Computed values

According to PBEsol at r2SCAN's lattice, the nitrogen-vacancy pair (N_O–V_La) in rhombohedral LaAlO3 (R-3c, rhombohedral) (charge +1, C1 symmetry, local vibrational mode: the highest of 2 found about its light atoms) (remark: its lab check passed, but had no case like this) has a harmonic frequency of 1041 cm-1.
According to DFT-PBEsol, the band of the umbrella of CH3 bonded to Si (3 modes per cell) at the reacting site before the step O-SiMe3* + MoO2Cl2 → O-MoO2Cl* + SiMe3Cl (earlier: SiMe3(NMe2) binds at O-H and loses NMe2 as HNMe2) on hydroxylated α-cristobalite SiO2(101) (single silanols, 4.9 OH/nm²) (simulation cell of 1.6 nm²) (remark: such values missed their lab check in r2SCAN+rVV10) has an ω_harm (intensity-weighted mean) of 1216 cm-1.
At the rev-vdW-DF2 level, the band of the antisymmetric N-C stretch of CH3 bonded to N (mixed with the rock of CH3 bonded to N; the lower in wavenumber of 2 such; one mode per cell) at the reacting site after the step SiMe3* → SiMe2* + Me* (earlier: SiMe3(NMe2) dissociates at its bond to NMe2) on bare Al(111) (1.1 nm² cell) (remark: such values missed their lab check in r2SCAN+rVV10; the product may have lower forms) shows a harmonic vibrational frequency of 1011 cm-1.
According to PBEsol at r2SCAN's lattice, the carbon-gallium pair (C_Al–Ga_Al) in α-Al2O3 (charge +3, C1 symmetry, local vibrational mode: the highest of 3) (remark: its lab check passed, but had no case like this) has a harmonic frequency of 1404 cm-1.
According to r2SCAN+rVV10, the band of the Si-O stretch of O bonded to Ga and Si (mixed with the Ga-O stretch of O bonded to Ga and Si; one mode per cell) at the reacting site before the step O-H* + O-SiMe2(NMe2)* → (O)2SiMe2* + HNMe2 (earlier: SiMe2(NMe2)2 binds at O-H and loses NMe2 as HNMe2) on a-InGaZnO4 terminated by OH at an areal density of 6.9 nm⁻² (simulation cell of 1.2 nm²) (remark: such values missed their lab check in r2SCAN+rVV10; one small patch, and a learned potential made the glass) has a harmonic vibrational frequency of 999 cm-1.
According to DFT-PBEsol, the band of the antisymmetric deformation of CH3 bonded to Si (mixed with the umbrella of CH3 bonded to N; 5 modes per cell) at the reacting site after the step SiMe3(NMe2) → SiMe3* + NMe2* on bare β-Si3N4(0001) (1.5 nm² cell) (remark: such values missed their lab check in r2SCAN+rVV10; the product may have lower forms) has an ω_harm (intensity-weighted mean) of 1336 cm-1.
According to r2SCAN+rVV10, the band of the in-plane vibration of H bonded to three Ru (the higher in wavenumber of 2 such; one mode per cell) at the reacting site after the step MeOH → OMe* + H* (MeOH dissociates at a bond to H) on Ru(0001), with a quarter layer of O in hcp hollows (2×2) (simulation cell of 1.0 nm²) (remark: such values missed their lab check in r2SCAN+rVV10; the product may have lower forms) has a harmonic vibrational frequency of 859 cm-1 and a harmonic freq. (deuterated, H → D) of 608 cm-1.
At the HSE06 at r2SCAN's lattice level, the lanthanum-hydrogen pair (La_Hf–H_i) in monoclinic HfO2 (charge -2, C1 symmetry, local vibrational mode: the 3rd highest of 3) shows a harmonic frequency calculated in the 96-atom host supercell with one k-point of 980 cm-1.
At the PBEsol at r2SCAN's lattice level, the magnesium-silicon pair (Mg_Ga–Si_Ga) in GaN (charge 0, C1 symmetry, local vibrational mode: the 3rd highest of 9, mainly a stretch of N-Si) (remark: may lie within the host's longitudinal optical band) shows a harmonic frequency of 746 cm-1.
At the r2SCAN+rVV10 level, the band of the skeletal bend at C bonded to three C and N (mixed with the rock of CH3 bonded to C; skeletal bend at Mo bonded to three N and Si; the higher in wavenumber of 2 such; one mode per cell) at the reacting site after the step Si-H* + Mo(NtBu)2(NMe2)2 → Si-Mo(NtBu)2(NMe2)* + HNMe2 on 2×1-reconstructed (100) face of silicon with one hydrogen atom chemisorbed on every dimer atom (simulation cell of 1.2 nm²) (remark: the product may have lower forms) shows a harmonic vibrational frequency of 467 cm-1 and a harmonic freq. (deuterated, H → D) of 415 cm-1.
According to rev-vdW-DF2, the band of the antisymmetric N-C stretch of CH3 bonded to N (mixed with the rock of CH3 bonded to N; the 2nd highest in wavenumber of 3 such; one mode per cell) at the reacting site after the step Ti(NMe2)4 → Ti(NMe2)3* + NMe2* on pristine Ir(111) slab (simulation cell of 1.0 nm²) (remark: such values missed their lab check in r2SCAN+rVV10; the product may have lower forms) has a harmonic vibrational frequency of 1102 cm-1.
At the rev-vdW-DF2 level, the band of the C-H stretch of CH3 bonded to N (the lower in wavenumber of 2 such; one mode per cell) at the reacting site after the step SiMe3(NMe2) → SiMe3* + NMe2* on pristine Mo(110) slab (simulation cell of 1.1 nm²) (remark: such values missed their lab check in r2SCAN+rVV10; the product may have lower forms) shows a harmonic vibrational frequency of 2783 cm-1.
At the PBEsol at r2SCAN's lattice level, the boron-carbon pair (B_Si–C_Si) in 3C-SiC (F-43m, cubic) (3C polytype, charge +1, Cs symmetry, local vibrational mode: the 3rd highest of 6, mostly of atoms other than the defect's C and B, in a phonon gap) (remark: its lab check passed, but had no case like this; the structure may be metastable in r2SCAN) shows a harmonic frequency of 680 cm-1.
At the HSE06 at r2SCAN's lattice level, the magnesium-lithium pair (Mg_Ga–Li_i) in GaAs (charge 0, C2v symmetry, local vibrational mode: the highest of 6, shared by the defect's Mg and Li) shows a harmonic frequency calculated in the 64-atom host supercell with one k-point of 418 cm-1.
According to DFT-r2SCAN, the phosphorus-vacancy pair (P_Ge–V_Ge) in α-quartz GeO2 (charge -1, C1 symmetry, local vibrational mode: the 5th highest of 6 found about its light atoms, in a phonon gap) (remark: its lab check passed, but had no case like this; further local modes may be missing; may lie within the host's longitudinal optical band) has a harmonic frequency of 633 cm-1.
At the DFT-r2SCAN level, the silicon-vacancy pair (Si_In–V_P) in InP (charge +1, Cs symmetry, local vibrational mode: the highest of 5) shows a harmonic frequency of 425 cm-1, a harmonic frequency calculated in the 64-atom host supercell with one k-point of 429 cm-1 and a wavenumber ν̃ in the harmonic approximation (Si-30 replacing Si-28 on the defect's Si site) of 417 cm-1.